Simulation summary

barium tantalum oxide (Ba5Ta4O15) [P-3m1], (01-11) face, outermost layer Ba, subsurface O, from the bulk band edges; r2SCAN; IP: 4.90 eV
indium aluminum antimonide (InAl4Sb5) [Imm2], In monovacancy (V_In), in the growth that favours it most; r2SCAN+rVV10 with HSE06 band edges (remark: further charges may be stable); charge-state +1 formation energy (E_F at the VB maximum): 2.29 eV; charge-state -2 formation energy (E_F at the VB maximum): 3.31 eV; charge-state -3 formation energy (E_F at the VB maximum): 4.27 eV
SnS2 (tin disulfide) [Fd-3m], Cl on the S site (Cl_S); r2SCAN with HSE06 band edges; charge-state transition level (+1/0) referenced to the VBM: 2.03 eV; charge-state transition level (+1/0) under the CBM: 0.04 eV
HfO2 [Pca21], Sr on Hf's site next to interstitial H; HSE06 (remark: the host may rearrange around Sr_Hf–H_i(+1)); charge-state transition level (+1/-1) referenced to the VBM: 1.05 eV; charge-state transition level (+1/-1) under the CBM: 5.04 eV